compound; symmetry; system; functional; remark; magnetic moment [Bohr magnetons per atom]; experiment
tetragonal BaLaMn2S5; P4/mmm; ε_biax = +0.75% in the (001) plane; OFR2; -; 1.0; -
Ti3Si; Fm-3m; -; LDA (VWN); doubtful: the smearing may have much effect on the result; 0.1; -
trigonal BaEuIrZn6; P3m1; -; HSE06; -; 0.8; -
hexagonal VSe; P6_3/mmc; ε_biax = -2% in the (0001) plane; HSE06; not the ground state; 1.5; -
tetragonal Mn2AgSnTe4; I-42m; -; PBEsol; -; 0.0; -
USn3; P4/mmm; +4.5% biaxial strain in the (110) plane, other dimensions held; PBEsol; -; 0.0; -
PtNi7; P-6m2; -; PBEsol; -; 0.6; -
rhombohedral Ni3PtCu3; R3m; -; PBEsol; -; 0.1; -
cubic Ti2O3; Ia-3; -; r2SCAN; -; 0.4; -
WTi2S6; P-31m; -; HSE06; -; 0.2; -
tetragonal Y2Mn3CoGa4; P-4m2; lattice fixed to that of Y2Mn3CoSi4; r2SCAN; -; 0.9; -
tetragonal LiFeO2; I4_1/amd; parallel magnetic moments; PBEsol; doubtful; 0.7; -
Sr2FeCrSe6; Fm-3m; -; LDA; -; 0.6; -
La2Ni3MnSi4; P-4m2; on the lattice of La2Ni3MnGe4; MS-B86bl; -; 0.3; -
hexagonal MnCoGe; P6_3/mmc; -; r2SCAN; -; 1.4; saturation moment per atom = 0.9 μB (Ni2In type)
tetragonal MnCuSn; I4mm; under 8 GPa pressure; PBEsol+SOC; -; 1.0; -